DFT results

r2SCAN gives ScHI2 (space group R3m) an electronic part of the relative permittivity at the r²SCAN level of 6.21.
r2SCAN, of the electrons alone, at long wavelengths predicts that Rh2O3(II)-type Al2O3 has a refr. index of 1.784 and an optical anisotropy Δn of 0.003. Experiment gives Al2O3 (corundum, R-3c) a size of the birefringence of 0.008 (single crystal, visible). Experiment gives Al2O3 (phase not stated) a refractive index of 1.77 (at 589 nm).
r2SCAN predicts that Zn(IO3)2 (space group P21) has a hydrostatic piezoelectric strain constant of 37.4 pC/N, a minimum principal piezoelectric strain coefficient for a field along the polar axis of -5.7 pC/N, a maximum shear-mode piezoelectric charge coefficient of 40.7 pC/N and a maximum thickness-shear electromechanical coupling coefficient k² of 27.5 %.
HSE06 predicts that NaCdP (space group Pnma) has a ΔHf of -0.4 eV/atom.
r2SCAN gives CaMgIn6 (space group Fm-3m) an average C_abs/V of a small sphere in water (λ = 700–1350 nm) of 1.3 μm² per μm³ and an average C_abs/V of a small sphere in water (λ = 400–700 nm) of 7.1 μm² per μm³.
r2SCAN predicts that Li2HgBeF6 (space group C2) has a magnetization M of 0.0 μB/atom.
r2SCAN+D4, averaged at 300 K predicts that LuHgSeI (space group Cmcm) has an avg. mh* of 0.60 mₑ.
PBE0 gives LiTaSiO5 (space group Cc) a ΔHf of -2.9 eV/atom.